Calculated properties

When Pb2Zn2SSe3 [Pm] is calculated with DFT-r2SCAN, the mean distance from the Pb site to its 4 nearest neighbours is 2.966 Å.
We ran DFT-PBE on GePb2O6 [C2] and found that its mean distance from the Pb site to its 4 nearest neighbours is 2.174 Å.
We ran DFT-PBE on Pb8S2Se3Te3 [Pm] and found that its mean distance from the Pb site to its 4 nearest neighbours is 3.059 Å.
We ran DFT-r2SCAN on Pb3HgS2Se2 [Cm] and found that its mean distance from the Pb site to its 4 nearest neighbours is 2.902 Å.
We ran DFT-PBEsol on SnPbSeTe [Pm] and found that its mean distance from the Pb site to its 4 nearest neighbours is 3.102 Å.
When Pb2Hg2SeTe3 [Cm] is calculated with DFT-PBE, the mean distance from the Pb site to its 4 nearest neighbours is 3.165 Å.
We ran DFT-PBE on Sn2PbSi5 [Pm] and found that its mean distance from the Pb site to its 4 nearest neighbours is 2.714 Å.
When CdPb2Te3 [C2] is calculated with DFT-PBEsol, the mean distance from the Pb site to its 4 nearest neighbours is 3.152 Å.